DFT results

Q: What does r2SCAN+SOC give for Ca₈AgAu₃ (P422, #89)?
A: The calculated band gap E_g is 0.0 eV.

Q: What does GLLB-SC give for Ag₂CdGeS₄ (I4̄2m, #121) (-1% [100] uniaxial strain)?
A: The calculated band gap E_g is 1.6 eV.
Experimentally, unstrained Ag2CdGeS4 (orthorhombic) has a band gap of 2.32 eV.

Task: estimate the GGA-PBEsol result for orthorhombic lanthanum yttrium oxide (Pnma, #62) ((001) biaxial strain, ε = -1.2%).
Answer: calculated band gap E_g 4.4 eV

Task: estimate the HSE result for Hg2ZnSSe2 (P3m1).
Answer: calculated band gap E_g 0.3 eV

Task: estimate the r2SCAN+SOC result for CaPtPb₂O₆ (Cmmm, #65) (at 2.5 GPa).
Answer: calculated band gap E_g 0.0 eV

Q: What does r2SCAN+rVV10 give for silver metaborate (C2/c, #15)?
A: The calculated band gap E_g is 2.0 eV.

Task: estimate the GGA-PBEsol result for MnNi₄Ga₃ (R3̄m, #166).
Answer: calculated band gap E_g 0.0 eV

Task: estimate the DFT-LDA result for ZnGa₃Si₄ (Imm2, #44).
Answer: calculated band gap E_g 0.0 eV

Task: estimate the HSE result for Y2LuAuZn2 (P-3m1).
Answer: calculated band gap E_g 0.0 eV

Task: estimate the PBE0 result for LiCaCoH₆ (F4̄3m, #216) ((110) biaxial strain, ε = -2%).
Answer: calculated band gap E_g 5.1 eV

Task: estimate the HSE result for cubic spinel cadmium indate (-1% [001] uniaxial strain).
Answer: calculated band gap E_g 2.5 eV

Q: What does PBE0 give for strontium orthogermanate (Ama2, #40)?
A: The calculated band gap E_g is 5.7 eV.

Task: estimate the HSE result for Zn₃STe₂ (P6₃mc, #186).
Answer: calculated band gap E_g 1.3 eV

Task: estimate the HSE result for HfWPt4 (Pmmm).
Answer: calculated band gap E_g 0.0 eV

Q: What does PBEsol+DMFT give for VBr2 (P-3m1)?
A: The calculated band gap E_g is 2.7 eV.

Task: estimate the HSE result for Sn₂Si₂CGe₃ (Amm2, #38) (at 8 GPa).
Answer: calculated band gap E_g 0.0 eV

Task: estimate the rev-vdW-DF2 result for BaPbI (R3̄m, #166) (+1% [112̄0] uniaxial strain).
Answer: calculated band gap E_g 0.0 eV

Q: What does HSEsol give for RuCu₂Al (Pmmm, #47)?
A: The calculated band gap E_g is 0.0 eV.

Q: What does r²SCAN give for CsMgAgS₂ (Cmme, #67) ((010) biaxial strain, ε = -3%)?
A: The calculated band gap E_g is 2.6 eV.

Task: estimate the optB86b-vdW result for MgZn₄S₄Se (R3m, #160) ((0001) biaxial strain, ε = +3%).
Answer: calculated band gap E_g 1.5 eV

Q: What does r²SCAN give for In₂Al₅Sb₇ (R3m, #160)?
A: The calculated band gap E_g is 1.0 eV.

Task: estimate the r2SCANh result for gallium niobate (F4̄3m, #216).
Answer: calculated band gap E_g 6.4 eV

Q: What does GGA-PBEsol give for In3AlSbN3 (Pmm2)?
A: The calculated band gap E_g is 0.0 eV.

Task: estimate the r²SCAN result for LaGaSe₂ (Pm, #6).
Answer: calculated band gap E_g 0.8 eV

Q: What does HSE06+D3(BJ) give for copper(I) telluride (C2/m, #12)?
A: The calculated band gap E_g is 0.0 eV.
In experiments on Cu2Te (phase not stated), the band gap is 1.04 eV (300 K, indirect).

Task: estimate the HISS result for CsBaSrO₆I (R3, #146).
Answer: calculated band gap E_g 5.1 eV

Q: What does TPSS give for La₂AlPb (Amm2, #38)?
A: The calculated band gap E_g is 0.0 eV.

Task: estimate the AM05+SOC result for yttrium platinum borocarbide (I4/mmm, #139).
Answer: calculated band gap E_g 0.0 eV
As measured, it has a band gap of 0 eV (LuNi2B2C type, a metal, no gap).

Task: estimate the GLLB-SC result for 3R-silver gallium oxide (at 2.5 GPa).
Answer: calculated band gap E_g 1.6 eV
When AgGaO2 (α, delafossite, R-3m) at ambient pressure is measured, the band gap is 2.38 eV.

Task: estimate the PBE0 result for ordered Sc₀.₅Al₀.₅N (I4₁/amd, #141) ((001) biaxial strain, ε = +1.5%).
Answer: calculated band gap E_g 2.8 eV

Q: What does mBEEF give for Mg₂In (Pmmn, #59)?
A: The calculated band gap E_g is 0.0 eV.
Experiment gives Mg2In (P-62m) a band gap of 0 eV (a metal, no gap).

Q: What does evGW@r2SCAN give for In₂Al₂N₃P (C2, #5)?
A: The calculated band gap E_g is 1.4 eV.